| Crystal | Symmetry | System | Functional | Remark | Density of electronic states g(E) within roughly 0.2 eV on either side of the Fermi level [states/eV per atom] |
|---|---|---|---|---|---|
| trigonal Ti2HfSe6 | P-31m, trigonal | 2D form, 1 layer | GAM | - | 0.290 |
| (100) tetragonal In4SbSe3 surface | I4/mmm, tetragonal | 8.8 Å film | r2SCAN meta-GGA | - | 0.320 |
| (110) cubic CrW3 surface | Fm-3m, cubic | 4.4 Å film | DFT (PBEsol) | doubtful | 1.011 |
| Mg5Bi | P-62m | - | AM05 | doubtful | 0.511 |